First-principles data

When Ti6AgGa (space group P-6m2) is calculated with PET-OMat-S (machine-learned potential), the VRH shear modulus G is 50.28 GPa, the Young's modulus E in the Hill approximation is 130.8 GPa, the elastic stiffness c11 is 174.6 GPa, the elastic stiffness c12 is 78.87 GPa, the elastic stiffness c13 is 73.67 GPa and the elastic stiffness c33 is 180.3 GPa.

When SnZnSe2 (space group No. 160) is calculated with PET-OMat-S+D3(BJ) (machine-learned potential), the VRH shear modulus G is 15.17 GPa, the Young's modulus E in the Hill approximation is 38.46 GPa, the elastic stiffness c11 is 66.60 GPa, the elastic stiffness c12 is 24.48 GPa, the elastic stiffness c13 is 10.22 GPa and the elastic stiffness c33 is 38.81 GPa.

When Cs2Rb2AuI2Cl (space group No. 10) is calculated with DFT-PBEsol, the VRH shear modulus G is 5.30 GPa, the Young's modulus E in the Hill approximation is 13.73 GPa, the highest Γ-point phonon frequency of the simulation cell is 113.7 cm^-1, the ΔH_mix relative to Rb4AuI2Cl (P2/m) and Cs4AuI2Cl (P2/m) is 7.699 meV/atom, the Voigt-Reuss-Hill Poisson ratio ν_VRH is 0.296 and the isotropic aggregate VP is 2.099 km s⁻¹.

We ran MACE-MPA-0+D3(BJ) (machine-learned potential) on LuAuOS (space group Cmme) and found that its VRH shear modulus G is 38.99 GPa, its Young's modulus E in the Hill approximation is 103.0 GPa, its Voigt-Reuss-Hill Poisson ratio ν_VRH is 0.321, its isotropic aggregate VP is 3.675 km s⁻¹, its polycrystalline transverse sound velocity is 1.886 km s⁻¹ and its elastic Debye temperature θD is 250.1 K.